Simulation summary

## Fe₃Ge in Pm3̄m, cubic
r²SCAN+rVV10, from the optical spectrum results
Drude plasma energy ħω_p: 5.40 eV

## AlInZr in I4₁/amd, tetragonal
r²SCAN, from the optical spectrum results
Drude plasma energy ħω_p: 3.49 eV

## W₇Ti in P4/mmm, tetragonal
r²SCAN, from the optical spectrum results
Drude plasma energy ħω_p: 6.10 eV

## Bi₂ZnTi₄ in I4/mcm, tetragonal
r²SCAN+rVV10, from the optical spectrum results
Drude plasma energy ħω_p: 2.16 eV

## NbCaO₃ in Pnma, orthorhombic
r²SCAN, from the optical spectrum results
Drude plasma energy ħω_p: 4.05 eV

## Sn₃Hf₅O in P6₃/mcm, hexagonal
r²SCAN, from the optical spectrum results
Drude plasma energy ħω_p: 3.11 eV

## Np2C3 in I-43d
r²SCAN, from the optical spectrum results
Drude plasma energy ħω_p: 1.18 eV

## V₂Nb₂C₃ in C2/m, monoclinic
r²SCAN, from the optical spectrum results
Drude plasma energy ħω_p: 4.20 eV